Simulation summary

## wurtzite AlN [P63mc], Sr on Al's site, charge +2, spin 3/2, about Cs symmetry, nucleus: Al with 4 N at 1.85 to 1.92 Å, 1.92 Å from the atom with the most spin, mean of 2 alike
HSE06 results
remark: the ground state is unsure; the isotropic part lacks core polarization
smallest-magnitude principal component of A(²⁷Al): -8.26 MHz
intermediate-magnitude principal value of the ²⁷Al hyperfine tensor: -8.81 MHz
²⁷Al principal hyperfine constant A_ii (largest in magnitude): -9.01 MHz

## Sn(NMe2)4 adsorbed on hydroxylated monoclinic HfO2(001), with 7.6 bridging OH per nm², coverage 0.95 per nm², reacted: SnC8H25N4 (with H from the surface, on Hf and O)
rev-vdW-DF2//r2SCAN+rVV10 results
remark: not checked against measurements; other products may be lower
reactive adsorption energy E_ads vs. gas-phase adsorbate (more negative = stronger binding): -2.01 eV

## dissociation of adsorbed HCOOH into adsorbed HCOO and H on Mo(321) with 2.4 preadsorbed Cp ligands per nm², surface cell area 1.67 nm²
rev-vdW-DF2 results
remark: this method missed its lab check on clean surfaces' barriers; the layer has a lower arrangement that the search missed; any barrier to entering the layer is left out
E_TS relative to the gas-phase reactant: -1.36 eV

## m-phase Hf0.5Zr0.5O2 (P21/c), uncompensated V_O site fraction 1.56%, coherent with the (111) plane of the polar phase at +2% biaxial strain, in its own most stable orientation, one SQS supercell (Hf16Zr16O63)
HSE06 on r2SCAN+rVV10 geometries results
remark: not checked against measurements
total energy relative to the ferroelectric orthorhombic (Pca2_1) film: -10.3 meV per formula unit

## pristine monoclinic ZrO2(-111), surface Zr atom (bonded to 6 O, and to F of the adsorbate; 1.3 Å below the adsorbate-free surface's top heavy atom) beside reacted SiMe3F (split into C3H9Si (on O) and F (on Zr)), surface concentration Γ = 0.75 nm⁻²
HSE06 ΔSCF on r2SCAN+rVV10 geometries results
remark: its lab check passed, but had no case like this; other products may be lower; less sure for a transition metal in a compound
E_B(Zr 3d5/2) − E_B(substrate Zr 3d5/2): 0.13 eV

## wurtzite zinc(II) oxide, phosphorus substituting for oxygen, overall spin moment 1 μB when the defect charge is 0, 0 μB when it is -1
DD-r2SCAN + one-dimensional multiphonon theory with HSE06 coupling results
remark: other routes probably dominate; such values missed their lab check badly, and real capture can be far faster
direct non-radiative multiphonon capture cross-section for electrons at room temperature, defect initially in charge state 0: 9e-19 cm²

## Fe4 cluster on Ir(111), most stable structure that is 3D or stands on the surface
r2SCAN+rVV10 results
shortest intracluster Fe–Fe distance: 2.35 Å
shortest adsorbate–Ir(surface) distance: 2.48 Å
cluster net charge from Bader analysis: 1.54 e
m_s of the cluster (Hirshfeld, net): 13.3 μ_B
adhesion energy relative to the free cluster frozen in its supported geometry (positive = bound): 9.90 eV

## HfZrO4 [Pc], La on Zr's site next to W on Hf's site, polar orthorhombic phase, Hf and Zr in alternate (001) planes, charge 0, spin 1/2, about C1 symmetry, nucleus: La with 8 O at 2.29 to 2.89 Å, part of the defect, 3.74 Å from the atom with the most spin
DD-PBE0 on HSE06 geometries results
Voronoi atomic spin population ρ: 0.001 electrons